Simulation summary

Crystal; Case; Functional; Distance from the Ta atom to its nearest neighbour, Zn (charge -1) [Å]; Displacement of the Ta atom from the lattice site (charge -1) [Å]
zinc-blende ZnTe; Ta_Zn center; HSE06; 2.63; 0.42